Computed values

At the r2SCAN level, LaAu4In (F-43m) shows a volume of 21.2 Å³/atom.

According to r2SCAN, SrLaIr4Ge4 (#65) has a bulk modulus B of 124 GPa.

At the r2SCAN level, InGaTe (#156) (under uniaxial strain of +2% in the [0001] direction) shows an average lateral strain of -0.872 %.

At the PBEsol level, AgGa4AlSe8 (#111) shows a hole effective mass m_h* harmonically averaged over directions of 0.787 m₀, a G_Hill of 19.77 GPa, a Hill Young's modulus E_H of 50.69 GPa, a c11 of 63.24 GPa and a c12 of 40.74 GPa.

At the r2SCAN level, B4PAsSb2 (#25) (pressure: 6 GPa) shows a volume of 14.6 Å³/atom.

According to PBEsol, La2RuLi3 (#166) has a formation enthalpy of 0.03 eV/atom.

According to PET-OMAD-S+D3(BJ) (machine-learned potential), ScAsSe3 (#11) (remark: without LO-TO splitting) has a highest-frequency Γ mode without LO–TO splitting of 285 1/cm.

At the HISS level, BeCa2O3 (Imm2) shows a calculated band gap of 4.91 eV.